{"compound": "GaCr3HfSe8", "space_group": "No. 160", "method": "r2SCAN meta-GGA", "bulk-to-shear modulus ratio": 1.79, "longitudinal sound velocity [km/s]": 4.09, "transverse wave speed c_T [km/s]": 2.32, "Debye-averaged speed of sound [km/s]": 2.58, "Θ_D [K]": 271, "glass limit of κ_lat [W/mK]": 0.61}
{"compound": "CsRb2NpF8", "space_group": "No. 119", "method": "r2SCAN meta-GGA", "density of states effective mass for electrons [m₀]": 16, "effective density of states in the conduction band at 300 K [per cm³]": 1.5e+21, "gap to the next-higher conduction band in the same spin channel [eV]": 0.35, "energy offset to the CBM of the other spin channel [eV]": 1.33, "m*_DOS,h [m₀]": 27, "effective density of states for holes at T = 300 K [per cm³]": 3.6e+21}
{"compound": "Cs2Pt3S4", "space_group": "No. 69", "method": "r2SCAN+rVV10", "average QTAIM atomic volume of Cs [Å^3]": 35.4, "average QTAIM atomic volume of Pt [Å^3]": 21.0, "average QTAIM atomic volume of S [Å^3]": 25.5}
{"compound": "LaIrIn2Bi", "space_group": "No. 123", "method": "r2SCAN+rVV10", "plasma frequency ω_p [eV]": 3.85, "v_F,rms [×10⁵ m/s]": 5.23, "bulk resistivity × electron mean free path [×10⁻¹⁶ Ω m²]": 19.3, "minimum plasma energy ħω_p [eV]": 3.71, "ω_p,max [eV]": 3.91, "resistivity scaling figure of merit ρλ for the best axis [×10⁻¹⁶ Ω m²]": 18.6}